[r2SCAN+rVV10] potassium copper iodide KCuI₂ [I4/mcm]: magnetization M = 0.00 μ_B/atom